DFT results

Within finite-field PBEsol, those unreacted N-H bonds that were held in place (11 per cell) around the step N-H* + Hf(NEtMe)4 → N-Hf(NEtMe)3* + HNEtMe on NH2/H-terminated AlN(10-10) (one NH2 on each surface Al, one H on each surface N) (0.9 nm² cell) (remark: not checked against measurements; each bond is taken as a local mode) is found to have a pre-reaction IR intensity summed over their stretching modes, with the field perpendicular to the surface of 118 km/mol.